{"compound": "trigonal SrH2S2", "space_group": "P-3m1, No. 164", "system": "two-dimensional structure, 2 monolayers", "method": "DFT-LDA", "conduction band minimum below the vacuum level [eV]": 1.84}
{"compound": "orthorhombic La2NiSb (010) surface", "space_group": "Pnma, No. 62", "system": "slab thickness = 11.2 Å", "method": "HSE12s", "calculated band gap Eg [eV]": 0.00}
{"compound": "In4GaAs5", "space_group": "I4/m", "method": "r2SCAN meta-GGA", "formation energy from the elements [eV/atom]": -0.12}
{"compound": "orthorhombic RuNiGaAl", "space_group": "Pmmm, No. 47", "method": "r2SCAN+rVV10", "density of states within about 0.4 eV of the Fermi energy [states/eV per atom]": 0.296}
{"compound": "tetragonal ZrMnRh2", "space_group": "P4/mmm, No. 123", "system": "neutral Mn vacancy, 32 atoms per supercell", "method": "r2SCAN meta-GGA", "remark": "not the ground state", "density of states within about 0.4 eV of the Fermi energy [states/eV per atom]": 0.307, "spin polarization near EF [%]": -15.10, "total spin moment ms of the cell [μB]": 33.62}
{"compound": "orthorhombic Ba3SrAu2O", "space_group": "Immm, No. 71", "method": "MACE-MPA-0 (machine-learned potential)", "incompressibility [GPa]": 32}
{"compound": "rhombohedral La4AsTe3 (10-10) surface", "space_group": "R-3m, No. 166", "system": "slab thickness = 5.1 Å", "method": "SG4", "density of states within about 0.2 eV of the Fermi energy [states/eV per atom]": 0.644}
{"compound": "rhombohedral Mg3Zr2 (10-11) surface", "space_group": "R-3m, No. 166", "system": "slab thickness = 11.0 Å", "method": "r2SCAN meta-GGA", "average nearest-neighbor distance [Å]": 3.051, "film thickness t from the outermost nuclear positions [Å]": 10.38, "minimum nearest-neighbour distance [Å]": 2.938}
{"compound": "tetragonal FeSi2", "space_group": "P4/mmm, No. 123", "system": "Bi at the Si position, 1 out of 16", "method": "OFR2", "density of states within about 0.4 eV of the Fermi energy [states/eV per atom]": 0.337, "spin polarization near EF [%]": 34.99, "total spin moment ms of the cell [μB]": 2.683, "largest on-site spin moment [μB]": 0.748}
{"compound": "tetragonal YMnNiGe2 (100) surface", "space_group": "I-4m2, No. 119", "system": "slab thickness = 8.0 Å", "method": "r2SCAN meta-GGA", "total magnetic moment per atom [Bohr magnetons per atom]": 0.81}
{"compound": "tetragonal TiIn3", "space_group": "I4/mmm, No. 139", "method": "DFT-LDA", "density of states within about 0.2 eV of the Fermi energy [states/eV per atom]": 0.538, "average band velocity magnitude at EF [10⁵ m/s]": 4.285}
{"compound": "monoclinic Ca3Mg7Zn4", "space_group": "C2/m, No. 12", "system": "In at the Mg position (3-fold site), 1 out of 21", "method": "r2SCAN meta-GGA", "a [Å]": 16.84, "b-axis lattice constant [Å]": 4.443, "cell length c [Å]": 10.61, "average distance from the dopant site to its 3 nearest neighbors [Å]": 2.815, "relative variation of the volume per atom [%]": -0.264}